Computed values

Q: What does r2SCAN+rVV10 give for perovskite CaTiO3 with 4 K for Ca and 4 Ta for Ti in 8 formula units (one quasi-random cell, stress-free, space group P1) (remark: not checked against measurements)?
A: The share of O in the valence band edge is 0.98, the share of Ti in the conduction band edge is 0.56 and the share of Ta in the conduction band edge is 0.37.

Task: estimate the r2SCAN+rVV10 result for rutile-structured TiO2 with Sc-for-Ti and Cl-for-O substitutions (1 and 1, respectively, per 16-f.u. supercell) (most stable of the configurations tested, unstressed, monoclinic Cm) (remark: not checked against measurements; the rutile cell can't hold a distortion that may lower it).
Answer: share of O in the valence band edge 0.94, share of Ti in the conduction band edge 0.95 and share of O in the conduction band edge 0.05

Q: What does r2SCAN+rVV10 give for La/K co-doped perovskite BaTiO3 (1 La_Ba + 1 K_Ba per 8 f.u.) (most stable of the configurations tested, unstressed, monoclinic Cm) (remark: not checked against measurements)?
A: The share of O in the valence band edge is 0.99, the share of Ti in the conduction band edge is 0.90 and the share of O in the conduction band edge is 0.08.